Simulation summary

r2SCAN run on MoAl3 in C2/m finished: ρλ along the worst axis = 969 ×10⁻¹⁶ Ω m²
r2SCAN run on Ni3S2Se2Sn in C2 finished: ρλ along the worst axis = 114 ×10⁻¹⁶ Ω m²
r2SCAN run on C2In3Y9 in P-3m1 finished: ρλ along the worst axis = 73.7 ×10⁻¹⁶ Ω m²
r2SCAN+U run on CoF6Tl2 in C2/m finished: ρλ along the worst axis = 195 ×10⁻¹⁶ Ω m²